{"compound": "clean C54-TiSi2(001) slab", "system": "C atom (bonded to H and 2 C, and to Ti of the surface) of intact adsorbed RuCp2, coverage 0.64 per nm²", "method": "PBEsol ΔSCF on r2SCAN+rVV10 geometries", "remark": "its lab check passed, but had no case like this; the thin slab distorts; the surface is metastable, as it has a lower form; partly dissociated, with a bond stretched by over 18%; a bond of the surface opens", "C 1s core-level binding energy relative to EF (calibrated against one experimental peak) [eV]": 283.79}